indium phosphide, point defect Ta_{In}, net magnetization 1 μB (q = +1), 2 μB (q = 0) / DFT-HSE06 / (+1/0) thermodynamic transition level above the valence band edge: 0.94 eV / (+1/0) thermodynamic transition level below the conduction band edge: 0.41 eV
rutile germanium dioxide in P42/mnm, point defect Os_{Ge}, net magnetization 0 μB (q = +2), 1 μB (q = +1) / HISS (remark: a lower electronic state was found; this method missed its lab check) / (+2/+1) thermodynamic transition level above the valence band edge: 1.10 eV / (+2/+1) thermodynamic transition level below the conduction band edge: 3.94 eV
4H-SiC in P63mc, vacancy of Si next to interstitial F, on the quasi-cubic site of Si, net spin 2 μB at charge -1 and 1 μB at charge -2 / HISS (remark: the spin is unsure; this method missed its lab check) / (-1/-2) thermodynamic transition level above the valence band edge: 2.84 eV / (-1/-2) thermodynamic transition level below the conduction band edge: 0.85 eV
diamond cubic Si in Fd-3m, S on Si's site next to Sn on Si's site, in its lowest form at each charge / DD-r²SCAN / (+2/+1) thermodynamic transition level above the valence band edge: 0.51 eV / d(E_T − E_V)/dp, +2/+1 level: -2 meV/GPa / ∂(E_CBM − ε(+2/+1))/∂P: -15 meV/GPa
α-quartz silica, H_{i}–V_{Si} complex, net moment 1 μB in the 0 state and 0 μB in the -1 state, metastable atomic configuration in the 0 and -1 states / DD-r²SCAN / (0/-1) thermodynamic transition level above the valence band edge: 4.86 eV / (0/-1) thermodynamic transition level below the conduction band edge: 5.72 eV
rutile SnO2 in P42/mnm, Rh on Sn's site, in its lowest form at each charge / DFT-r2SCAN (remark: not checked against measurements) / (0/-1) thermodynamic transition level above the valence band edge: 1.65 eV / d(E_T − E_V)/dp, 0/-1 level: 17 meV/GPa / ∂(E_CBM − ε(0/-1))/∂P: 36 meV/GPa
β-gallium oxide, C_{O}–Be_{Ga} complex, ground-state configuration in each charge state / DD-r²SCAN (remark: its two charges lie on unlike sites or axes; not checked against measurements) / (+3/+1) thermodynamic transition level above the valence band edge: 3.59 eV / d(E_T − E_V)/dp, +3/+1 level: -4 meV/GPa / ∂(E_CBM − ε(+3/+1))/∂P: 49 meV/GPa
HZO in Pc, Ti_{Hf}–La_{Zr} complex, ordered phase of the alloy, minimum-energy defect configuration at each q / DFT-HSE06 (remark: the pair may not be bound; not checked against measurements) / (-2/-3) thermodynamic transition level above the valence band edge: 5.32 eV / d(E_T − E_V)/dp, -2/-3 level: 25 meV/GPa / ∂(E_CBM − ε(-2/-3))/∂P: -14 meV/GPa
alpha-alumina in R-3c, H_{i}–C_{O} complex, net magnetization 1 μB (q = -2), 0 μB (q = -3) / HISS (remark: one charge is never the lowest (negative U); the pair isn't bound at some charges; this method missed its lab check) / (-2/-3) thermodynamic transition level above the valence band edge: 6.04 eV / (-2/-3) thermodynamic transition level below the conduction band edge: 3.41 eV
beta-silicon nitride, C_{Si}–B_{Si} complex, net magnetization 0 μB (q = -1), 1 μB (q = -2) / DFT-r2SCAN (remark: the pair isn't bound at some charges; this method missed its lab check) / (-1/-2) thermodynamic transition level above the valence band edge: 3.65 eV / (-1/-2) thermodynamic transition level below the conduction band edge: 1.34 eV